Simulation summary

PET-OMat-S (machine-learned potential) run on trigonal BGa2As2Sb [P3m1, No. 156] finished: volume = 22.0 Å³ per atom
PET-OMat-S (machine-learned potential) run on tetragonal ZnAg2GeS4 [I-42m, No. 121] finished: shear modulus (Hill average) = 21.76 GPa, Young's modulus (Hill average) = 58.14 GPa, elastic constant C11 = 72.22 GPa, elastic constant C12 = 48.84 GPa, elastic constant C13 = 51.04 GPa, elastic constant C33 = 90.60 GPa
BLYP run on Ti2RhPtGa2 [P-6m2], +1.6% biaxial strain in the (0001) plane finished: volume = 16.2 Å³ per atom
PBEsol run on orthorhombic Pb6PtPdSr2 [Amm2, No. 38] finished: volume = 28.6 Å³ per atom
PBEsol run on rhombohedral AgBa2As [R-3m, No. 166] (remark: without LO-TO splitting) finished: top optical phonon = 128 cm⁻¹
HSE06 run on cubic InPdPtSc [F-43m, No. 216], ε_biax = -1.2% in the (111) plane finished: density of states within about 0.2 eV of the Fermi level = 0.373 states/eV per atom, mean Fermi velocity = 8.453 10⁵ m/s, energy relative to the unstrained cell = 4.162 meV/atom, mean in-plane stress, positive in tension = -3.248 GPa
PBEsol run on tetragonal Ni5CoPtRu [P4/mmm, No. 123] finished: density of states within about 0.2 eV of the Fermi level = 1.515 states/eV per atom, spin polarisation near the Fermi level = -12.05 %, shear modulus (Hill average) = 112.0 GPa, Young's modulus (Hill average) = 291.4 GPa, elastic constant C11 = 344.2 GPa, elastic constant C12 = 192.6 GPa
r2SCAN run on tetragonal Ag5Au [P4/mmm, No. 123] finished: lattice constant a = 2.912 Å, lattice constant c = 12.24 Å, density = 11.78 g/cm³, mean distance to the nearest neighbour = 2.897 Å
PBEsol run on trigonal PdLiKF6 [P312, No. 149] finished: energy of formation = -2.12 eV per atom
N12 run on Sc3HfZr2P6 [C2/m] finished: computed band gap = 0.00 eV
PET-OMat-S (machine-learned potential) run on orthorhombic Ga2AlAg3Au3Y3 [Imm2, No. 44] finished: highest zone-centre vibration of the computed cell = 208.7 cm⁻¹
HSE06 run on Pb4SSe2Te [P4/mmm], +1% biaxial strain in the (001) plane, other dimensions held finished: computed smallest direct gap = 0.644 eV